- InSb2Te4 (10-110) in R-3m, no. 166, terminated by Te over Sb: r²SCAN+rVV10 work function 4.36 eV
- Y8C3O (01-15) in R-3m, no. 166, terminated by 2 Y over 2 C: r²SCAN+rVV10 work function 3.11 eV
- Cu2CdSnTe3S (0 1 0) in Cm, no. 8, terminated by CdSnTeS over Cu: r²SCAN+rVV10 work function 5.08 eV
- Zr4O (0001) in R-3, no. 148, terminated by O over 3 Zr and 3 Zr: r2SCAN work function 3.77 eV
- CaMgPt2Si2 (0001) in P-3m1, no. 164, terminated by PtSi over Mg: r2SCAN work function 5.03 eV
- NdP in Fm-3m, (111) surface, ending in half a plane of Nd over P: r2SCAN work function 1.73 eV
- Tm2NiSn6 (1 1 0) in Cmmm, no. 65, terminated by Sn over Ni: r2SCAN work function 4.45 eV
- Sc4RuCu2Ga (10-11) in R-3m, no. 166, terminated by Sc over Cu, Sc and Ru: r2SCAN work function 3.18 eV